Calculations on orthorhombic SnNiCu₂ (#63) (+1% biaxial strain in the (001) plane, other dimensions held) with DFT (PBE) yield an average nearest-neighbour interatomic distance of 2.604 Å, a minimum distance from Ni to its nearest neighbors of 2.652 Å and a d_max from Ni to its first coordination shell of 2.912 Å. Calculations on rhombohedral Sc₂CS (#160) (on the lattice of Ga2CS) with DFT (LDA) (remark: doubtful) yield an average nearest-neighbour interatomic distance of 2.080 Å and an average first-shell bond length around the Sc site of 2.046 Å. With DFT (PBE), we obtain for monoclinic W₄Ti (#12) (-2.25% uniaxial strain along [010], other dimensions held) an average nearest-neighbour interatomic distance of 2.695 Å, a minimum distance from Ti to its nearest neighbors of 2.716 Å and a d_max from Ti to its first coordination shell of 2.775 Å. With DFT (PBEsol), we obtain for a 2D slab of ZrSnS₄ an average nearest-neighbour interatomic distance of 2.547 Å, a separation of the outermost nuclei along the surface normal of 2.932 Å, a unit cell dimension a of 3.628 Å, a lattice parameter b of 6.378 Å and a mean bond length between the Sn site and its 6 nearest neighbours of 2.572 Å. Calculations on cubic Mn₃Pt (#221) (on the lattice of PtNi3) with DFT (PBEsol) yield an average nearest-neighbour interatomic distance of 2.546 Å and a mean bond length between the Mn site and its 12 nearest neighbours of 2.546 Å. With DFT (PBEsol), we obtain for a 2D slab of MoS₂ (molybdenum disulfide) an average nearest-neighbour interatomic distance of 2.397 Å, a separation of the outermost nuclei along the surface normal of 3.453 Å, a unit cell dimension a of 3.130 Å, a lattice parameter b of 5.655 Å and a mean bond length between the S site and its 3 nearest neighbours of 2.422 Å. Calculations on orthorhombic ZnMgO₂ (#59) (+2% biaxial strain in the (010) plane, other dimensions held) with DFT (PBEsol) yield an average nearest-neighbour interatomic distance of 2.121 Å, a minimum distance from Zn to its nearest neighbors of 2.120 Å and a d_max from Zn to its first coordination shell of 2.189 Å. Calculations on hexagonal Pd₃Mg₂O₈ (#186) (+3.38% shear strain between [1-100] and [0001]) with DFT (PBEsol) yield an average nearest-neighbour interatomic distance of 1.979 Å, a minimum distance from Pd to its nearest neighbors of 1.974 Å and a d_max from Pd to its first coordination shell of 2.035 Å. With DFT (PBE), we obtain for α-Zr (P63/mmc) (+2% uniaxial strain along [11-20], other dimensions held) an average nearest-neighbour interatomic distance of 3.196 Å, a minimum distance from Zr to its nearest neighbors of 3.196 Å and a d_max from Zr to its first coordination shell of 3.298 Å. Calculations on orthorhombic Pb₂AsNbO₆ (#38) (on the lattice of Pb2SbNbO6) with DFT (PBE) yield an average nearest-neighbour interatomic distance of 1.928 Å and a mean bond length between the As site and its 2 nearest neighbours of 1.770 Å. Calculations on Al2PCl2Br (P2/m) (+3% shear strain between [001] and [010]) with PBE+D3(BJ) yield an average nearest-neighbour interatomic distance of 2.263 Å, a minimum distance from Cl to its nearest neighbors of 2.119 Å and a d_max from Cl to its first coordination shell of 2.297 Å. With PBE+D3(BJ), we obtain for Ga2TeS (P-6m2) (+1.5% biaxial strain in the (0001) plane, other dimensions held) an average nearest-neighbour interatomic distance of 2.488 Å, a minimum distance from S to its nearest neighbors of 2.442 Å and a d_max from S to its first coordination shell of 2.442 Å. Calculations on a sheet of TiSSe with DFT (PBE) yield an average nearest-neighbour interatomic distance of 2.470 Å, a separation of the outermost nuclei along the surface normal of 2.967 Å, a unit cell dimension a of 3.477 Å and a mean bond length between the Ti site and its 6 nearest neighbours of 2.498 Å. With DFT (r2SCAN), we obtain for orthorhombic MgBaSe₂O₇ (#40) (on the lattice of BaMgTe2O7) an average nearest-neighbour interatomic distance of 1.869 Å and an average first-shell bond length around the Se site of 1.841 Å. Calculations on Nb3TaC3Si (P3m1) (on the lattice of Nb3VC3Si) with DFT (PBE) yield an average nearest-neighbour interatomic distance of 2.239 Å and an average first-shell bond length around the Ta site of 2.199 Å. With DFT (PBEsol), we obtain for In2PSb (R3m) (on the lattice of In2AsSb) an average nearest-neighbour interatomic distance of 2.676 Å and a mean bond length between the P site and its 4 nearest neighbours of 2.657 Å. Calculations on tetragonal ZrTaCN (#123) (on the lattice of TaNbCN) with DFT (PBEsol) yield an average nearest-neighbour interatomic distance of 2.202 Å and a mean bond length between the Zr site and its 6 nearest neighbours of 2.205 Å. Calculations on trigonal LiNa₃S₄ (#156) (+2% biaxial strain in the (0001) plane, other dimensions held) with DFT (PBEsol) yield an average nearest-neighbour interatomic distance of 2.506 Å, a minimum distance from Na to its nearest neighbors of 2.778 Å and a d_max from Na to its first coordination shell of 2.947 Å. Calculations on monoclinic VTiO₄ (#7) (+3.38% shear strain between [001] and [010]) with DFT (PBEsol) yield an average nearest-neighbour interatomic distance of 1.851 Å, a minimum distance from Ti to its nearest neighbors of 1.825 Å and a d_max from Ti to its first coordination shell of 2.180 Å. With DFT (PBE), we obtain for tetragonal potassium hexachlorostannate (+3.6% biaxial strain in the (001) plane, other dimensions held) an average nearest-neighbour interatomic distance of 2.669 Å, a minimum distance from Sn to its nearest neighbors of 2.474 Å and a d_max from Sn to its first coordination shell of 2.484 Å. Calculations on cubic Sc₂O₃ (scandium oxide) (#206) (on the lattice of Lu2O3) with DFT (PBEsol) (remark: doubtful) yield an average nearest-neighbour interatomic distance of 2.160 Å. With DFT (PBEsol), we obtain for La2PdCuSb4 (P-4m2) (+1.5% shear strain between [110] and [001]) an average nearest-neighbour interatomic distance of 2.920 Å, a minimum distance from Pd to its nearest neighbors of 2.661 Å and a d_max from Pd to its first coordination shell of 2.668 Å. With DFT (PBEsol), we obtain for AgGaSn (I4mm) (on the lattice of CuGaSn) an average nearest-neighbour interatomic distance of 2.792 Å and a mean bond length between the Ag site and its 12 nearest neighbours of 2.905 Å. Calculations on tetragonal SnTiSr₂O₆ (#123) (on the lattice of Ba2TiSnO6) with DFT (PBEsol) yield an average nearest-neighbour interatomic distance of 2.154 Å and a mean bond length between the Sr site and its 12 nearest neighbours of 2.863 Å. With DFT (PBEsol), we obtain for a 2D slab of MoTe₂ (molybdenum ditelluride) (+1.2% biaxial strain in its plane) an average nearest-neighbour interatomic distance of 2.713 Å, a separation of the outermost nuclei along the surface normal of 3.580 Å, a minimum distance from Te to its nearest neighbors of 2.713 Å and a d_max from Te to its first coordination shell of 2.713 Å. With DFT (PBEsol), we obtain for Ga6AlP3As4 (R3m) (+3% uniaxial strain along [11-20], other dimensions held) an average nearest-neighbour interatomic distance of 2.407 Å, a minimum distance from Ga to its nearest neighbors of 2.366 Å and a d_max from Ga to its first coordination shell of 2.463 Å. With DFT (PBEsol), we obtain for trigonal MoWN₂ (#164) (+5.4% shear strain between [0001] and [11-20]) an average nearest-neighbour interatomic distance of 2.119 Å, a minimum distance from N to its nearest neighbors of 2.118 Å and a d_max from N to its first coordination shell of 2.226 Å. Calculations on a sheet of W3S4Se2 (-1.2% biaxial strain in its plane) with DFT (r2SCAN) yield an average nearest-neighbour interatomic distance of 2.428 Å, a separation of the outermost nuclei along the surface normal of 3.314 Å, a minimum distance from W to its nearest neighbors of 2.391 Å and a d_max from W to its first coordination shell of 2.528 Å. Calculations on tetragonal PtCoFeTi (#99) (+3% uniaxial strain along [110], other dimensions held) with DFT (PBE) yield an average nearest-neighbour interatomic distance of 2.522 Å, a minimum distance from Ti to its nearest neighbors of 2.543 Å and a d_max from Ti to its first coordination shell of 2.717 Å. With DFT (PBEsol), we obtain for monoclinic NbLiO₂S (#9) (+2.25% biaxial strain in the (001) plane, other dimensions held) an average nearest-neighbour interatomic distance of 2.015 Å, a minimum distance from Nb to its nearest neighbors of 1.837 Å and a d_max from Nb to its first coordination shell of 2.222 Å. Calculations on Fe2Pt3Ni3 (P4mm) (+2% biaxial strain in the (001) plane, other dimensions held) with DFT (PBEsol) yield an average nearest-neighbour interatomic distance of 2.547 Å, a minimum distance from Pt to its nearest neighbors of 2.573 Å and a d_max from Pt to its first coordination shell of 2.778 Å. With DFT (r2SCAN), we obtain for tetragonal CaBr₂ (calcium bromide) (#136) (on the lattice of CaCl2) an average nearest-neighbour interatomic distance of 2.716 Å and a mean bond length between the Br site and its 3 nearest neighbours of 2.748 Å.